Calculated properties

crystal  symmetry  system  method  remark  result
reaction B(SiCl₃)Cl₂(g) + e⁻ → BCl₂(g) + SiCl₃⁺(g) + 2e⁻  -  -  CCSD(T)//ωB97X-D3(BJ)  not checked against measurements  thermochemical threshold energy at 0 K 11.60 eV
neutral Ti atom interacting with a neutral Hg atom in vacuum  -  lowest-energy state found, separate α and β spatial orbitals  scalar-relativistic r2SCAN  -  net number of unpaired spins (0.7 Å apart) 4; net number of unpaired spins (0.8 Å apart) 4; net number of unpaired spins (0.9 Å apart) 4; net number of unpaired spins (1 Å apart) 4; net number of unpaired spins (1.1 Å apart) 4; net number of unpaired spins (1.2 Å apart) 4
the gas-phase dissociation SnBr2I⁺ → SnBrI + Br⁺  -  -  ωB97M-V//ωB97X-D3(BJ)  not checked against measurements  dissociation energy at 0 K 5.12 eV
nickel monosilicide (NiSi)  Pnma, no. 62  Sn_Ni  DFT (r2SCAN)  -  Bader charge of Sn 0.36 e; magnetic moment of Sn 0.0 μB; relaxation volume 17.3 Å³; shortest Sn-Si distance 2.55 Å; shortest Sn-Ni distance 2.61 Å
near-interfacial V_O defect with one H atom added, a-Al₂O₃ on a-InGaZnO₄  -  in the amorphous InGaZnO₄, 2.4 Å away from interface 1  hybrid DFT (HSE06)  one site in one model; the passivant doesn't stay bonded at the defect  net spin moment (charge state +3) 0.00 μB; length of the H atom's shortest bond, to O (charge state +3) 1.002 Å; intrinsic atomic orbital (IAO) charge of the H atom (charge state +3) 0.39 e
melt-quenched amorphous InGaZnO₄ (quench rate 3 K/ps)  -  O atom (bonded to 3 Ga and 1 Zn; to 3 Ga without the defect; 3.98 Å from the defect) at interstitial H (charge -1; as a hydroxyl; nearest metals Ga at 2.4 Å, In at 2.5 Å, Zn at 2.6 Å, In at 2.6 Å and Ga at 3.5 Å)  HSE06 on r2SCAN geometries  such values missed their lab check; a learned potential made the glass; metals trap two of the electrons, and in HSE06 such forms are almost never as stable as charge +1; includes a lasting rearrangement of the glass  quadrupole coupling C_Q of ¹⁷O 3.02 MHz
H-transfer step from adsorbed CH₃CHO to the Ir(211) surface, CH₃CHO* → CH₃CO* + H*  -  -  optB88-vdW//rev-vdW-DF2  the same calculation in rev-vdW-DF2 missed its lab check  activation barrier from the adsorbed reactant 0.06 eV; energy of the transition state relative to the gas-phase reactant -1.58 eV
one H atom captured in an O vacancy in a-InGaZnO_x (In:Ga:Zn = 1:1:4)  -  average, 3 sites, each with 1 In + 3 Zn around it  hybrid DFT (HSE06)  a learned potential made the glass; not checked against measurements; leaves out levels buried in the valence band; some of its traps are shallow in r2SCAN, and may ionise in a larger cell  filled Kohn-Sham defect level relative to the conduction band minimum (charge -1) -0.92 eV
alpha-alumina  R3̄c, no. 167  Fe_Al, charge 0, spin 5/2, about C3 symmetry, nucleus: Al with 6 O at 1.85 to 1.97 Å, 2.82 Å from the atom with the most spin, mean of 3 alike  hybrid DFT (HSE06)  -  quadrupole coupling eQVzz/h of ²⁷Al 1.95 MHz; field-gradient asymmetry η 0.34; net spin on the atom (in its Voronoi cell) -0.001 electrons
gas-phase dissociative electron attachment e⁻ + TeH(OSiMe3) → Te(OSiMe3) + H⁻  -  -  r2SCAN-D4//ωB97X-D3(BJ)  not checked against measurements  thermochemical threshold energy at 0 K 1.85 eV
Si₂Cl₆ surface species on a CoSi₂(111) slab with silicon termination  -  -  optB88-vdW//rev-vdW-DF2  the same calculation in rev-vdW-DF2 missed its lab check on binding energies  harmonic free energy of adsorption at 10 Pa (200 °C) 0.67 eV; harmonic free energy of adsorption at 10 Pa (300 °C) 0.93 eV; harmonic free energy of adsorption at 10 Pa (400 °C) 1.18 eV
vanadium disilicide (VSi₂)  P6₂22, no. 180  0.2 at.% V-rich  r2SCAN + dilute-defect thermodynamics  this method missed its lab check on diffusion in compounds  effective activation energy at 300 °C of diffusion by the Si vacancy, formation plus migration (along c) 2.28 eV; effective activation energy at 300 °C of diffusion by the Si interstitial, formation plus migration (along c) 6.10 eV; effective activation energy at 300 °C of diffusion by the V interstitial, formation plus migration (along c) 5.55 eV
Al(CH3)2Cl adsorbed on Al/Co-terminated CoAl(110) precovered with 1.9 (EtCp) per nm²  -  A = 1.6 nm²  rev-vdW-DF2  the program warned about an electronic state; it may split as it lands  net Bader charge on the adsorbate -0.09 e; work function change on adsorption 0.26 eV; highest harmonic wavenumber of the adsorbate 2992 cm-1
CH3C adsorbed on Mo/Si-terminated tetragonal MoSi2(110)  -  -  optB88-vdW//rev-vdW-DF2  the same calculation in rev-vdW-DF2 missed its lab check  formation energy (against CH4(g) and H2(g)) 0.93 eV
clean (110) surface of tungsten  -  bis(tert-butylimido)bis(dimethylamido)molybdenum adsorbed on a full inhibitor layer of butanethiol (bound by BuSH → C4H9* + S* + ½ H2; 2.7 per nm²), less one molecule per cell,, supercell area 1.48 nm², p_gas = 10 Pa  transition-state theory on rev-vdW-DF2//r2SCAN+rVV10  not checked against measurements; with estimated vibrations  log10 of the equilibrium fractional coverage by the intact molecule, ignoring reactions (250 °C) -8.0
asymmetric 54.0° grain boundary (-2 -11 8)/(-4 -1 2) (Σ63) in fcc Rh  -  -  PBEsol + Landauer transport  the same calculation in r2SCAN missed its lab check; a form of nearly equal energy has another resistance  specific resistance 0.459 fΩ m²; mean electron reflection probability (incident from the (-2 -11 8) grain) 51.3 %; mean electron reflection probability (incident from the (-4 -1 2) grain) 51.9 %; Landauer conductance per area 1.124 ×10¹⁵ S/m²
ZrO₂ glass  -  one Kr atom, at the bottleneck of one simulation cell, within a ring of 5 Zr and 5 O, centered 1.68 Å from the nearest atom of the unperturbed glass, shortest contact Kr···O 2.55 Å  PBE0-D3(BJ) on r2SCAN+rVV10 geometries  not checked against measurements; a learned potential made the glass; bonds of the glass change; a lower path may be missing  barrier to permeation (highest point of the easiest path through the glass, relative to the free gas) 6.37 eV; barrier to diffusion (highest point of the easiest path through the glass, relative to the lowest site) 3.91 eV
bare cobalt (0001) facet  -  etch step CCl4(g) → CCl3 (on 2 Co) + Cl (on 3 Co), where the CCl3 is held only through its Cl, with no bond from its C to the surface (CCl4 breaking its C-Cl bond), cell area 0.84 nm²  r2SCAN+rVV10  not checked against measurements; a far lower form of the product probably exists; a structure isn't fully relaxed  reaction energy (from the separated reactants to the product) -1.79 eV
BF3 adsorbed on dried amorphous SiO2, with strained, exposed Si and 1.4 free OH per nm²  -  coverage 0.69 per nm², reacted: split into BF2 (on O) and F (on Si), 1 B-F bond opened  rev-vdW-DF2//r2SCAN+rVV10  the same calculation in r2SCAN+rVV10 missed its lab check; one small patch, and a learned potential made the glass; the surface is metastable, as it has a lower form; other products may be lower  reactive adsorption energy from the gas (negative if exothermic) -2.97 eV
O at an interstitial site in amorphous In-Ga oxide (In:Ga = 3:1 at. ratio)  -  site whose relaxed q = 0 state is a peroxy group, bonds in Å: first O to Ga 1.90, In 2.24 and In 2.45, second O to In 2.18 and 2.28  DD-PBE0  a learned potential made the glass; not checked against measurements, and a related check on crystals missed; one site in one model  transition level below conduction band (0/-2) 0.87 eV; transition level above valence band (0/-2) 2.13 eV
the reaction MoO2(CH3C(O)CHC(CH2)O)(acac)* → MoO2(acac)* + CH3C(O)CHC(CH2)O* on Mo(321)  -  acac: acetylacetonate  rev-vdW-DF2  the barrier may be far too high, as the path may not begin at the reactant's lowest pose; an earlier saddle may be higher  Mo-C distance in the transition state (breaking bond) 2.91 Å; magnitude of the transition state's imaginary frequency (rigid slab) 151 cm-1; net Bader charge on the adsorbate in the transition state -4.42 e; zero-point correction to the forward barrier -0.04 eV
amorphous indium gallium zinc oxide with an atomic ratio of In:Ga:Zn = 2:1:1  -  O atom (bonded to 2 In and 2 Ga; 3.18 Å from the defect) at interstitial H (charge +1; as a hydroxyl; nearest metals In at 2.6 Å, In at 2.8 Å, Ga at 2.8 Å, In at 2.9 Å and Ga at 3.1 Å)  HSE06 on r2SCAN geometries  such values missed their lab check; a learned potential made the glass  quadrupole coupling C_Q of ¹⁷O 2.37 MHz
Pd5In3  Pbam  r2SCAN structure, axes c < a < b  LAK + Boltzmann transport with a constant mean free path  the same calculation in r2SCAN missed its lab check; the mean Hall coefficient's sign depends on the scattering that is assumed  apparent carrier density from the size of the mean Hall coefficient at 295 K 3.23 ×10²² cm⁻³; Hall mobility at 295 K per nm of mean free path 1.25 cm²/(V s)
clean (0001) surface of ruthenium  -  reaction Ru(dmbd)(CO)3 → Ru(dmbd)(CO)2* + CO* (Ru(dmbd)(CO)3 = tricarbonyl(2,3-dimethylbutadiene)ruthenium) at a full inhibitor layer of aniline (bound by aniline → C6H6N* + ½ H2; 1.9 per nm²), supercell area 1.57 nm², p_gas = 10 Pa  transition-state theory on r2SCAN+rVV10  not checked against measurements; from a constrained structure, not a true saddle; the rate leaves out the wait in a deeper state, so may be far too fast; the top may be a constrained point on the way into the layer; with estimated vibrations  log10 of the net rate per site in s⁻¹, ignoring competing reactions (150 °C) 2.5; log10 of the net rate per site in s⁻¹, ignoring competing reactions (250 °C) 1.5; log10 of the net rate per site in s⁻¹, ignoring competing reactions (350 °C) 0.9